Within r2SCAN, YSc2HfS6 (R3) is found to have a volume of 22.1 Å³/atom.
NiPtGa6 (C2/m) was studied in r2SCAN, where its reflectance (450 nm) equals 63 %, its reflectance (550 nm) equals 66 %, its reflectance (633 nm) equals 68 % and its reflectance (650 nm) equals 69 %.
NaZn(OH)3·3H2O (P-1) was studied in HSE06, where its calculated least direct gap equals 5.64 eV and its calculated band gap with spin-orbit coupling equals 5.62 eV.
Within r2SCAN, PdCuZn2 (Fm-3m) is found to have an interband ε2 (0.5 eV) of 8.6, an interband ε2 (0.75 eV) of 2.8, an interband ε2 (1 eV) of 1.6, an interband ε2 (1.25 eV) of 0.95, an interband ε2 (1.5 eV) of 0.60 and an interband ε2 (2 eV) of 0.49.
Within r2SCAN, PdAgAu2 (P4/mmm) is found to have a mean interband ε2 from 800 to 2500 nm of 21.
SmMn4Co8 (I4/mmm) was studied in r2SCAN, where its net moment without 4f moments equals 26.28 μB per formula unit, its magnetisation without 4f moments equals 1.78 T and its spin polarisation at Fermi level percent without 4f moments equals -26.
SrMg (C2/m) was studied in r2SCAN, where its reflectance (450 nm) equals 59 %, its reflectance (550 nm) equals 62 %, its reflectance (633 nm) equals 70 % and its reflectance (650 nm) equals 70 %.
Tl2Ca2US6 (C2/m) was studied in r2SCAN+rVV10, where its distance to the next valence band equals 0.12 eV.
Experiment gives ZnS (phase not stated) a hole mass of 0.58 m_e (300 K, zincblende and wurtzite not distinguished). Within r2SCAN, ZnS (P3m1) is found to have an electron density of states mass of 0.20 m_e, an effective density of conduction states at 300 K of 2.2e+18 per cm³, a distance to the next conduction band of 0.02 eV, a hole mass of 1.3 m_e, a hole density of states mass of 1.9 m_e and an effective density of valence states at 300 K of 6.4e+19 per cm³.
Within r2SCAN, La2Pt4AuSn3 (P-4m2) is found to have a volume of 22.4 Å³/atom.
Ba3Sr4Sn4 (Immm) was studied in r2SCAN, where its mean electron effective mass equals 0.45 m_e.
Within r2SCAN shifted to the HSE06 gap, Sc3Ga5O12 (Ia-3d) is found to have a refractive index at long wavelengths of 1.95, an electronic permittivity of 3.81, a refractive index at 589 nm of 1.99, a Abbe number of 41, an onset of direct absorption at 1 per μm of 5.65 eV and a calculated onset above band gap of 0.20 eV.